DFT results

cubic InN was studied in LDA, where its VRH shear modulus G equals 56.03 GPa, its E_VRH equals 149.2 GPa, its elastic modulus C11 equals 186.9 GPa, its elastic modulus C12 equals 127.6 GPa, its elastic modulus C44 equals 85.70 GPa and its Poisson's ratio (Hill) equals 0.331.